At the r2SCAN-D4//ωB97X-D3(BJ) level, the gas-phase dissociative ionization e⁻ + ScCl2(NMe2) → ScCl(NMe2) + Cl⁺ + 2 e⁻ (remark: not checked against measurements) shows a thermodynamic energy threshold E_thr at 0 K of 18.45 eV.
According to DD-PBE0 on HSE06 geometries, the hydrogen–scandium complex (Hᵢ–Sc_Hf) in ordered Hf₀.₅Zr₀.₅O₂ [Pc] (polar orthorhombic phase, Hf and Zr in alternate (001) planes, charge +1, spin 1/2, about C1 symmetry, nucleus: H with 1 O at 0.98 Å, 1 Sc at 2.28 Å and 1 Zr at 2.49 Å, part of the defect, 3.14 Å from the atom with the most spin) has an isotropic ¹H HFCC a_iso of -0.24 MHz, a T(¹H) (A∥ = A_iso + 2T) of 1.91 MHz and a spin density integrated over the atom's Voronoi cell of 0.000 electrons.